GeO$_{2}$ (I$\bar{4}$m2) was studied in r2SCAN + spin-orbit coupling, where its energy separation of the spin-split valence bands equals 0.00 meV and its spin splitting Δ$_{CB}$ equals 0.00 meV.

C2H5N9O (P21/c) was studied in r2SCAN + spin-orbit coupling, where its energy separation of the spin-split valence bands equals 0.00 meV, its valence-band linear Rashba/Dresselhaus spin-splitting coefficient equals 0.00 eV Å, its spin splitting Δ$_{CB}$ equals 0.00 meV and its spin-splitting parameter α of the conduction band equals 0.00 eV Å.

Within r2SCAN + spin-orbit coupling, KCuIF (P3m1) is found to have an energy separation of the spin-split valence bands of 0.00 meV, a spin splitting Δ$_{CB}$ of 0.00 meV and a spin-splitting parameter α of the conduction band of 0.18 eV Å.

ordered WSe$_{0.5}$S$_{1.5}$ (Pm) was studied in r2SCAN + spin-orbit coupling, where its energy separation of the spin-split valence bands equals 0.00 meV and its spin splitting Δ$_{CB}$ equals 170 meV.